Task: estimate the a collision-limit estimate on ωB97M-V//PBE0-D3(BJ) with Lindemann falloff result for the gas-phase reaction CH3CH(CH3)CH(CH3)CH3 → 2 CH3CHCH3 (remark: not checked against measurements).
Answer: log10 of the upper-bound rate coefficient in s⁻¹ (300 °C, 100 Pa N2 buffer gas) -10.7

Q: What does transition-state theory on r2SCAN-D4//PBE0-D3(BJ) with Lindemann falloff give for the gas-phase reaction Al(EtCp)(CH3)2 → Al(CH3)3 + cyclo[C(CH2)CHCHCHCH] (remark: the same calculation in ωB97M-V missed its lab check on main-group rates; a bond opens before this saddle, over an unknown barrier)?
A: The log10 of the upper-bound rate coefficient in s⁻¹ (300 °C, 100 Pa N2 buffer gas) is -2.6.

Q: What does a collision-limit estimate on r2SCAN-D4//PBE0-D3(BJ) with Lindemann falloff give for the gas-phase reaction Al(CH3CH(CH2)CH3)2Cl → Al(CH3CH(CH2)CH3)(CH3CHCH2)Cl + CH3 (remark: not checked against measurements)?
A: The log10 of the upper-bound rate coefficient in s⁻¹ (300 °C, 100 Pa N2 buffer gas) is -6.7.

Q: What does a collision-limit estimate on ωB97M-V//PBE0-D3(BJ) with Lindemann falloff give for the gas-phase reaction BHCl2 → BCl2 + H (remark: not checked against measurements)?
A: The log10 of the upper-bound rate coefficient in s⁻¹ (300 °C, 100 Pa N2 buffer gas) is -27.6.

Q: What does a collision-limit estimate on PBE0-D3(BJ) with Lindemann falloff give for the gas-phase reaction AlH2(Me-amd) → AlH(Me-amd) + H (Me-amd: N,N'-dimethylacetamidinate) (remark: not checked against measurements)?
A: The log10 of the upper-bound rate coefficient in s⁻¹ (300 °C, 100 Pa N2 buffer gas) is -14.5.

Q: What does a collision-limit estimate on PBE0-D3(BJ) with Lindemann falloff give for the gas-phase reaction SiBr3I → SiBr3 + I (remark: not checked against measurements)?
A: The log10 of the upper-bound rate coefficient in s⁻¹ (300 °C, 100 Pa N2 buffer gas) is -9.8.

Q: What does a collision-limit estimate on r2SCAN-D4//PBE0-D3(BJ) with Lindemann falloff give for the gas-phase reaction Al(CH2CHCH2)(C2H5)2 → Al(C2H5)2 + CH2CHCH2 (remark: not checked against measurements)?
A: The log10 of the upper-bound rate coefficient in s⁻¹ (300 °C, 100 Pa N2 buffer gas) is -5.1.

Q: What does a collision-limit estimate on ωB97M-V//PBE0-D3(BJ) with Lindemann falloff give for the gas-phase reaction NiO → Ni + O (remark: not checked against measurements; unsure, as CCSD(T) disagrees; a ground state's spin is unsure)?
A: The log10 of the upper-bound rate coefficient in s⁻¹ (300 °C, 100 Pa N2 buffer gas) is -23.4.

Task: estimate the a collision-limit estimate on r2SCAN-D4//PBE0-D3(BJ) with Lindemann falloff result for the gas-phase reaction Al(CH3CH(CH2)CH3)2Cp → Al(CH3CH(CH2)CH3)2 + Cp (remark: not checked against measurements).
Answer: log10 of the upper-bound rate coefficient in s⁻¹ (300 °C, 100 Pa N2 buffer gas) -8.9

Task: estimate the a collision-limit estimate on PBE0-D3(BJ) with Lindemann falloff result for the gas-phase reaction Al(EtCp)Cl2 → Al(EtCp)Cl + Cl (remark: not checked against measurements).
Answer: log10 of the upper-bound rate coefficient in s⁻¹ (300 °C, 100 Pa N2 buffer gas) -25.2

Q: What does a collision-limit estimate on ωB97M(2)//PBE0-D3(BJ) with Lindemann falloff give for the gas-phase reaction cyclo[C(CH3)(SiI3)CHCHCHCH] → MeCp + SiI3 (remark: not checked against measurements)?
A: The log10 of the upper-bound rate coefficient in s⁻¹ (300 °C, 100 Pa N2 buffer gas) is -4.7.

Q: What does a collision-limit estimate on r2SCAN-D4//PBE0-D3(BJ) with Lindemann falloff give for the gas-phase reaction NbCp(CO)4 → Nb(CO)4 + Cp (remark: not checked against measurements)?
A: The log10 of the upper-bound rate coefficient in s⁻¹ (300 °C, 100 Pa N2 buffer gas) is -17.7.

Q: What does a collision-limit estimate on CCSD(T)//PBE0-D3(BJ) with Lindemann falloff give for the gas-phase reaction NCCHO → NCCO + H (remark: not checked against measurements)?
A: The log10 of the upper-bound rate coefficient in s⁻¹ (300 °C, 100 Pa N2 buffer gas) is -20.4.

Q: What does a collision-limit estimate on r2SCAN-D4//PBE0-D3(BJ) with Lindemann falloff give for the gas-phase reaction Rh(hfac)(CO)2 → Rh(hfac)(CO) + CO (hfac: hexafluoroacetylacetonate) (remark: not checked against measurements)?
A: The log10 of the upper-bound rate coefficient in s⁻¹ (300 °C, 100 Pa N2 buffer gas) is -3.6.

Task: estimate the a collision-limit estimate on r2SCAN-D4//PBE0-D3(BJ) with Lindemann falloff result for the gas-phase reaction NHCHCHNH → NHCHCHN + H (remark: not checked against measurements).
Answer: log10 of the upper-bound rate coefficient in s⁻¹ (300 °C, 100 Pa N2 buffer gas) -15.9

Q: What does a collision-limit estimate on r2SCAN-D4//PBE0-D3(BJ) with Lindemann falloff give for the gas-phase reaction TiF4 → TiF3 + F (remark: not checked against measurements)?
A: The log10 of the upper-bound rate coefficient in s⁻¹ (300 °C, 100 Pa N2 buffer gas) is -35.9.

Task: estimate the a collision-limit estimate on r2SCAN-D4//PBE0-D3(BJ) with Lindemann falloff result for the gas-phase reaction RuO4 → RuO3 + O (remark: not checked against measurements; the products need a change of spin).
Answer: log10 of the upper-bound rate coefficient in s⁻¹ (300 °C, 100 Pa N2 buffer gas) -25.0

Q: What does a collision-limit estimate on r2SCAN-D4//PBE0-D3(BJ) with Lindemann falloff give for the gas-phase reaction Ru(Me-amd)2(CO)2 → Ru(Me-amd)(CO)2 + Me-amd (Me-amd: N,N'-dimethylacetamidinate) (remark: not checked against measurements)?
A: The log10 of the upper-bound rate coefficient in s⁻¹ (300 °C, 100 Pa N2 buffer gas) is -4.9.

Task: estimate the a collision-limit estimate on PBE0-D3(BJ) with Lindemann falloff result for the gas-phase reaction MoOCl3 → MoOCl2 + Cl (remark: not checked against measurements).
Answer: log10 of the upper-bound rate coefficient in s⁻¹ (300 °C, 100 Pa N2 buffer gas) -13.9

Q: What does a collision-limit estimate on CCSD(T)//PBE0-D3(BJ) with Lindemann falloff give for the gas-phase reaction cyclo[C(CH2)CHCHCHCH] → cyclo[C(CH2)CHCCHCH] + H (remark: not checked against measurements)?
A: The log10 of the upper-bound rate coefficient in s⁻¹ (300 °C, 100 Pa N2 buffer gas) is -26.9.

Q: What does a collision-limit estimate on ωB97M(2)//PBE0-D3(BJ) with Lindemann falloff give for the gas-phase reaction MoOF2 → MoF2 + O (remark: not checked against measurements)?
A: The log10 of the upper-bound rate coefficient in s⁻¹ (300 °C, 100 Pa N2 buffer gas) is -47.2.

Q: What does a collision-limit estimate on r2SCAN-D4//PBE0-D3(BJ) with Lindemann falloff give for the gas-phase reaction MoH2(EtCp)2 → Mo(EtCp)2 + H2 (remark: not checked against measurements; the products need a change of spin)?
A: The log10 of the upper-bound rate coefficient in s⁻¹ (300 °C, 100 Pa N2 buffer gas) is 6.6.

Q: What does a collision-limit estimate on CCSD(T)//PBE0-D3(BJ) with Lindemann falloff give for the gas-phase reaction Al(CH3O)I2 → AlI2 + CH3O (remark: not checked against measurements)?
A: The log10 of the upper-bound rate coefficient in s⁻¹ (300 °C, 100 Pa N2 buffer gas) is -23.7.

Task: estimate the a collision-limit estimate on ωB97M(2)//PBE0-D3(BJ) with Lindemann falloff result for the gas-phase reaction Ir(cod)Cp → IrCp + cod (cod: 1,5-cyclooctadiene) (remark: not checked against measurements; the products need a change of spin).
Answer: log10 of the upper-bound rate coefficient in s⁻¹ (300 °C, 100 Pa N2 buffer gas) -27.9